Calculated properties

PBEsol run on CdAl₂Ag₃Ba₃Ge₆ (F222) (remark: doubtful: it relaxed to a cell whose proportions differ from the given one's by over 8%) finished: volume = 22.4 Å³ per atom
HISS run on ZrAu₆Ag intermetallic (C2/m), V(Zr)⁰, cell size N_atoms = 32 finished: density of states within about 0.4 eV of the Fermi level = 0.314 states/eV per atom
PBEsol run on lanthanum cobalt nickel arsenide (LaCoNiAs₂) (I4̄m2), (100) slab, 4.1 Å thick film finished: work function = 4.50 eV
LDA run on beryllium mercury sulfide (BeHgS₂) (R3m), (112̄0) slab, 5.6 Å thick film finished: electron affinity = 4.46 eV
MS0 run on Ba₄GeP (P4/mmm), As(P), site fraction 1/4 finished: substitution energy = -0.17 eV
PBEsol run on francium scandium silver chloride (Fr₂ScAgCl₆) (Fm3̄m) finished: hole mass (harmonic mean over directions) = 0.856 m_e, shear modulus (Hill average) = 11.13 GPa, Young's modulus (Hill average) = 29.90 GPa, elastic constant C11 = 44.37 GPa, elastic constant C12 = 25.40 GPa
PET-OMat-S (machine-learned potential) run on TiW intermetallic (Cmme), (010) slab, 9.1 Å thick film finished: surface energy = 2.27 J/m²
r2SCAN run on Zr₃CP (Cmcm) finished: lattice constant a = 3.478 Å, lattice constant b = 11.05 Å, lattice constant c = 8.671 Å, density = 6.313 g/cm³, mean distance to the nearest neighbour = 2.376 Å, mean distance from Zr to its 2 nearest neighbours = 2.314 Å
PBEsol run on Nb5Mo4Co (P4/mmm) finished: lowest optical phonon at the zone centre (negative if imaginary) = 48.09 cm⁻¹
HSE06 run on YbAuIn₂ intermetallic (Cmcm), (001) slab, 11.3 Å thick film finished: calculated band gap = 0.00 eV
BEEF-vdW run on indium manganese fluoride (InMnF₃) (Ama2), (100) slab, 8.1 Å thick film (remark: not the ground state) finished: net moment = 1.00 μB per atom
SCAN+rVV10 run on wolframite-type TaGaO₄(001) slab, 9.9 Å thick film (remark: doubtful: it includes the strain energy of another functional's geometry) finished: surface energy = 1.77 J/m²